DFT results

Task: estimate the transition-state theory on r2SCAN+rVV10 result for tetrakis(dimethylamido)hafnium adsorbed on a full inhibitor layer of (dimethylamino)trimethylsilane (bound by SiMe3(NMe2) → SiC3H9* + C2H6N*; 0.8 per nm²) on bare a-HfO₂ (1.19 nm² cell) (remark: not checked against measurements; one patch of a glass that a learned potential made; with estimated vibrations).
Answer: Arrhenius E_a for molecular desorption at 250 °C 1.97 eV, log₁₀ of the Arrhenius prefactor for desorption of the intact molecule, in s⁻¹, at 250 °C 25.7, log10 of the molecular desorption rate constant in s⁻¹ at 150 °C 2.2, log10 of the molecular desorption rate constant in s⁻¹ at 250 °C 6.7 and log10 of the molecular desorption rate constant in s⁻¹ at 350 °C 9.8